Computed values

surface reaction (CH3)3CNH2* → CH3C(CH2)(CH3)NH2* + H* over Rh(111) at a Me-amd coverage of 2.5 per nm², 1.57 nm² cell, Me-amd: N,N'-dimethylacetamidinate by RPBE//rev-vdW-DF2 (remark: the clean surface's cell may differ in width) => ΔETS relative to the clean surface (gas-phase reference for both) 1.42 eV
amorphous SiO2 on an amorphous InGaZnO4 substrate, Si atom (bonded to 4 O at 1.61 to 1.67 Å; 4.1 Å from the defect's centre; 1.2 Å into the amorphous SiO2 from the interface) at an O vacancy with added N (charge +5; 0.9 Å into the amorphous InGaZnO4 from the interface) in a stack by HSE06 ΔSCF (remark: atoms' shifts narrowly missed their lab check; one small model of the interface; includes a wider rearrangement of the stack; an unsure alignment; atoms move off their sites; the frozen core made Si's shifts 12% too large in test molecules) => XPS binding-energy shift of Si 2p from the same atom's defect-free value 1.45 eV
bare amorphous Al2O3, O atom (bonded to C, and to Al of the surface) of intact adsorbed acetic acid, coverage 0.90 per nm² by r²SCAN ΔSCF on r²SCAN+rVV10 geometries (remark: one small patch, and a learned potential made the glass; at best metastable, as a reacted form is lower) => O 1s binding energy (referenced to the vacuum level of the adsorbate-free surface, calibrated to one measured line) 539.41 eV, XPS chemical shift of O 1s from the substrate component 2.53 eV, initial-state component of the O 1s binding energy shift with respect to the substrate line 2.06 eV, relaxation contribution to the O 1s chemical shift with respect to the substrate peak 0.47 eV
amorphous In-Ga-Zn-O (In:Ga:Zn = 5:1:3), O atom (bonded to 2 In and 1 Ga; 3.44 Å from the defect) at an O vacancy (charge 0; the missing O was bonded to 2 In, 1 Ga and 1 Zn; nearest metals In at 1.7 Å, In at 1.9 Å, Zn at 2.6 Å, Ga at 3.2 Å and Ga at 3.3 Å) by DFT-r2SCAN (remark: such values missed their lab check; a learned potential made the glass) => ¹⁷O quadrupolar coupling constant C_Q 4.78 MHz, electric-field-gradient (EFG) asymmetry η 0.42
FeCl2(10-14), reaction Fe(hfac)* + Cl* + Hhfac(g) → Fe(hfac)2* + HCl(g) at a top Fe atom (originally bonded to 5 Cl), 1.50 nm² cell by HSE06-D3(BJ)//r²SCAN+rVV10 (remark: not checked against measurements) => ligand uptake energy (negative = exothermic) 0.32 eV
3C-CSi (F-43m), W_{Si} center, charge +1, 1 unpaired electron, no free-carrier scattering, 1e20 defects/cm³, 300 K, relaxation-time approximation by r²SCAN + T-matrix and Boltzmann transport (remark: this method missed its lab check on dopants that give free carriers; the defect's scattering is probably a little low; leaves out scattering by the defect's spin or reorientation; the force constants are rough) => 50% accumulation frequency of the lattice thermal conductivity 5.4 THz, phonon mean free path (MFP) at which cumulative κ reaches 50% of the total 120 nm
monoclinic HfO2(-111) hydroxylated to 2.3 bridged and 2.3 terminal OH groups/nm², surface O atom (bonded to 3 Hf, and to V of the adsorbate; 1.4 Å below the adsorbate-free surface's top heavy atom) beside the adsorbed product of the step O-H* + VO(OiPr)3 → O-VO(OiPr)2* + iPrOH, coverage 0.76 per nm² by r²SCAN ΔSCF on r²SCAN+rVV10 geometries (remark: its lab check passed, but had no case like this; the product may have lower forms) => O 1s binding energy (referenced to the vacuum level of the adsorbate-free surface, calibrated to one measured line) 534.90 eV, XPS chemical shift of O 1s from the substrate component -0.30 eV, initial-state component of the O 1s binding energy shift with respect to the substrate line -0.31 eV, relaxation contribution to the O 1s chemical shift with respect to the substrate peak 0.01 eV
TiI4 adsorbed on Al-terminated γ-TiAl(110) precovered with 3.7 CH3CH(CH2)CH3 per nm², 1.37 nm² cell by optB88-vdW//rev-vdW-DF2 (remark: the same calculation in rev-vdW-DF2 missed its lab check on clean surfaces; the surface itself rearranges; an adsorbed state may be short-lived; may include a further rebuilding of the surface) => adsorption energy, with more negative values meaning stronger binding -0.98 eV
O-vacancy defect near the Hf0.5Zr0.5O2(100) (orthorhombic)/Al2O3 (amorphous) interface, 4.2 Å into the amorphous Al2O3 from interface 1, at a site bonded to 3 Al, Fermi level at the VBM of orthorhombic Hf0.5Zr0.5O2, against O2 molecules by DFT-HSE06 (remark: one site in one model; not converged with the cell's size; a lower structure may be missing; not checked against measurements) => defect formation energy E_f for q = +2 -0.89 eV
polar orthorhombic (Pca21) HfO2 with La on 6.25% of the cation sites and Nb on 6.25% of the cation sites, (001) film at +2% biaxial strain, one quasi-random Hf28La2Nb2O64 cell, uniform polarization reversal with the polar and spacer layers swapping roles by r²SCAN+rVV10 => mean distance moved by the anions relative to the cations 0.505 Å, path-averaged effective charge of an anion -1.87 e
α-cristobalite SiO2(101) with 4.9 single silanols per nm², W atom (in Cl3HSW; bonded to 3 Cl and S, and to O of the surface) of the adsorbed product of the step O-WCl4* + H2S → O-WCl3(SH)* + HCl (earlier: WCl5 binds at O-H and loses Cl as HCl), coverage 0.61 per nm² by HSE06 ΔSCF on r²SCAN+rVV10 geometries (remark: not checked against measurements; the product may have lower forms; about the mean of a spin-split line; less sure for a transition metal in a compound) => W 4f7/2 BE shift from W with 6 bonded F neighbors in WF6 vapor -5.01 eV
substitutional Zr at a site 1.2 Å below the Cu(110) surface by BEEF-vdW on rescaled rev-vdW-DF2 geometries (remark: the same calculation in rev-vdW-DF2 missed its lab check on pure metals) => E_f(Zr_Cu) with respect to solid Zr and Cu 0.22 eV, solute segregation energy (zero at the corresponding site 3.7 Å deep, negative where this site is more stable) -0.23 eV
a Si vacancy with added 2 H near the interface of Si2N2O on Si(001), 3.5 Å into the Si from interface 1 by DFT-HSE06 (remark: one site in one model) => net spin moment, q = -1 1 μB, largest atomic Hirshfeld spin population, on Si, charge state -1 0.29 μB
rock-salt MgO, Ni_{Mg} center, net spin 0 μB at charge +2 and 1 μB at charge +1 by HISS (remark: a lower electronic state was found; such values missed their lab check) => Franck–Condon relaxation energy in charge state +2 after a vertical transition from charge state +1 1.45 eV, SHR in charge state +2, from the geometry of charge state +1 21, ħΩ (charge +2, +2/+1 configuration coordinate) 64 meV, Franck–Condon relaxation energy in charge state +1 after a vertical transition from charge state +2 1.57 eV, SHR in charge state +1, from the geometry of charge state +2 24, ħΩ (charge +1, +2/+1 configuration coordinate) 60 meV
the second intermediate in the aqueous cleavage of the Sc-O bond of Sc(OH)2(H2O)-OSi(OH)3 (a cluster model of a silicate of Sc) by HF with H3O⁺, 3 further explicit waters, etchant at 1 mol/L, its parts already together, a path on which the metal first binds the new group; at this point: with the bond whole and a new group other than water on the metal by ωB97M-V/SMD//B3LYP-D4 => Wiberg bond order between the central Sc and the leaving O 0.25, charge of the central Sc in Knizia's intrinsic atomic orbital scheme 1.43 e, intrinsic atomic orbital (IAO) charge of the departing oxygen -0.87 e, Wiberg bond index (WBI) for the new Sc-F bond 0.70
amorphous In-Ga-Zn-O (In:Ga:Zn = 3:2:1), O atom (bonded to 4 In at 2.09 to 2.42 Å), defect-free, quenched sample 4 by LAK on r²SCAN geometries (remark: such values missed their lab check; a learned potential made the glass) => ¹⁷O quadrupolar coupling constant C_Q 2.89 MHz
wurtzite AlN (P63mc), Li_{Al}–S_{N} complex, charge +1, spin 1, about Cs symmetry, nucleus: Al with 4 N at 1.87 to 1.89 Å, 1.89 Å from the atom with the most spin, mean of 4 alike by DFT-HSE06 => ²⁷Al CQ -3.62 MHz, EFG asymmetry (Vxx − Vyy)/Vzz 0.80, atomic spin population (Voronoi partitioning) -0.003 electrons, spin-up minus spin-down s occupation in the atom's PAW sphere -0.003 electrons, local p-channel spin population (PAW-sphere projection) -0.005 electrons, d contribution to the site's PAW-sphere spin magnetisation 0.004 electrons
stibnite S3Sb2, Ga_{Sb} center, on the 4c site with 5 S neighbours at a mean 2.70 Å by r²SCAN+rVV10 => minimum Ga–S interatomic distance in charge state 0 2.26 Å, magnitude of the Ga displacement from its lattice site for defect charge 0 0.64 Å, minimum Ga–S interatomic distance in charge state -2 2.68 Å, magnitude of the Ga displacement from its lattice site for defect charge -2 0.29 Å
HfSiO4 (I41/amd), Sb on Hf's site, charge -2, spin 1/2, about D2d symmetry, nucleus: Sb with 4 O at 2.25 Å, part of the defect and with the most spin by r²SCAN on HSE06 geometries (remark: this charge is never the stable one; the isotropic part lacks core polarization; in a test radical the isotropic part was over 25% off the all-electron value) => isotropic HFCC a_iso of antimony-121 -1170 MHz, axial hyperfine parameter b of ¹²¹Sb (A∥ = A_iso + 2b) 595 MHz
Ge-Si bond breaking by NH2O⁻(aq) in SiGe modeled as a Ge(OH)3-SiH3 cluster, 3 further explicit waters, etchant at 1 mol/L, associative path by r²SCAN-D4/SMD//B3LYP-D4 (remark: this method missed its lab check; the change with temperature is unreliable; B3LYP-D4 and ωB97M-V disagree, so the saddle may be misplaced; ωB97M-V's barriers for Ge and SiGe are far above those from measured etch rates) => log10 of the reaction rate per bond in 1/s from the Eyring equation at 80 °C with 1 M etchant -3.0
O vacancy near the interface of Hf0.5Zr0.5O2/SiO2 on Si(001), 2.7 Å into the amorphous Hf0.5Zr0.5O2 from interface 2, the first interface of SiO2 with Hf0.5Zr0.5O2, at a site bonded to 1 Hf + 2 Zr by DFT-HSE06 (remark: one site in one model; includes a wider rearrangement of the stack; not converged with the cell's size; a lower structure may be missing; this method missed its lab check) => effective correlation energy U_eff at charge state +1 -0.25 eV
perovskite SrZrO3 with 1 Zr for Sr and 1 Sr vacancy in 8 formula units, lowest arrangement found, stress-free, space group Pmm2 by DFT-PBEsol (remark: not checked against measurements) => lowest zone-center optical phonon frequency of the 39-atom cell without LO-TO splitting 39 cm^-1, highest zone-centre optical phonon frequency in the 39-atom cell without LO-TO splitting 795 cm^-1
amorphous In-Ga-Zn oxide (In:Ga:Zn = 4:1:1), O atom (bonded to 2 In and 1 Ga at 1.85 to 2.17 Å), defect-free, quenched sample 7 by LAK on r²SCAN geometries (remark: such values missed their lab check; a learned potential made the glass) => ¹⁷O quadrupolar coupling constant C_Q 4.79 MHz
thermal ALD of NiSi on Ni/Si-terminated NiSi(010) (axes b < a < c) from NiCl2, then SiH4, then H2, doses: 10 Pa for 2 s then 100 Pa for 10 s then 100 Pa for 10 s, with 5 s purges by a mean-field microkinetic model on rev-vdW-DF2 (worse than guessing on published processes) (remark: this model missed its lab check; growth may be false or begin too cold, as the functionals may put it too far downhill; growth from the precursor alone may be false; some by-products' volatility is assumed; saturation is unsure, as dense layers rebuild the surface; by-products leave only because the model's crowding weakens their binding; self-limited growth, off the film's composition; the amount may depend on the film's assumed reach; growth may be false, as a reactant would probably just condense) => net Ni GPC at 100 °C 20 atoms/nm², net Si GPC at 100 °C 41 atoms/nm², net Ni GPC at 200 °C 28 atoms/nm², net Si GPC at 200 °C 56 atoms/nm²